Computed values

DFT-PBEsol run on BaNi2Sn2O7 in I4/mmm, neutral Sn vacancy, 24-atom cell (remark: not the ground state) finished: average DOS within approximately ±0.4 eV of the Fermi level = 0.568 states/eV per atom, total spin moment per cell = 0.000 μ_B, maximum spin magnetic moment on a single atom = 0.000 μ_B
MACE-MPA-0 (machine-learned potential) run on tetrataenite (NiFe), Ag on the Fe site (AgFe), site fraction 1/16 finished: substitution energy = 1.25 eV
rev-vdW-DF2 run on ScAl2Si2(11-20) slab in No. 164, 10.3 Å thin film (remark: doubtful: it includes the strain energy of another functional's geometry) finished: γ_surf = 1.23 J/m^2
DFT (LDA) run on Ag2CuSn in Pmmn, In substituting for Sn, 12.5% In finished: average DOS within approximately ±0.4 eV of the Fermi level = 0.276 states/eV per atom